Sc6In2N (scandium indium nitride) in Fm-3m by r2SCAN -> spectral position of the reflectivity minimum 510 nm, R at the reflectance dip 41 %
Ni3Bi2 in Ibam by r2SCAN -> spectral position of the reflectivity minimum 410 nm, R at the reflectance dip 41 %
Ca5YAu6 in Immm by r2SCAN -> spectral position of the reflectivity minimum 520 nm, R at the reflectance dip 31 %
intermetallic Mg3PdIn in C2/m by r2SCAN -> spectral position of the reflectivity minimum 650 nm, R at the reflectance dip 62 %
ordered Ba0.5Sr0.5Ag in Amm2 by r2SCAN -> spectral position of the reflectivity minimum 540 nm, R at the reflectance dip 49 %
intermetallic Y4ScRh5 in P4/mmm by r2SCAN -> spectral position of the reflectivity minimum 460 nm, R at the reflectance dip 30 %
intermetallic SrY2Mg3 in P4/mmm by r2SCAN -> spectral position of the reflectivity minimum 440 nm, R at the reflectance dip 50 %
La2Pd5 in Cccm by r2SCAN -> spectral position of the reflectivity minimum 520 nm, R at the reflectance dip 43 %
intermetallic Mg2TlIn in R-3m by r2SCAN -> spectral position of the reflectivity minimum 580 nm, R at the reflectance dip 64 %
Ba2Pt6AlGe (barium platinum aluminum germanide) in C2/m by r2SCAN -> spectral position of the reflectivity minimum 700 nm, R at the reflectance dip 49 %
intermetallic CaZn2GaAl in Imm2 by r2SCAN -> spectral position of the reflectivity minimum 420 nm, R at the reflectance dip 51 %
ScCo6Ge4Si2 in P6/mmm by r2SCAN -> spectral position of the reflectivity minimum 630 nm, R at the reflectance dip 35 %
intermetallic Ca3PtZn8 in R-3m by r2SCAN -> spectral position of the reflectivity minimum 670 nm, R at the reflectance dip 64 %
Rh2ZnGe (rhodium zinc germanide) in Fm-3m by r2SCAN -> spectral position of the reflectivity minimum 690 nm, R at the reflectance dip 45 %
Ca2CuAuN (calcium copper gold nitride) in P2_1/m by r2SCAN -> spectral position of the reflectivity minimum 640 nm, R at the reflectance dip 34 %
intermetallic ScHfPtZn in F-43m by r2SCAN -> spectral position of the reflectivity minimum 520 nm, R at the reflectance dip 28 %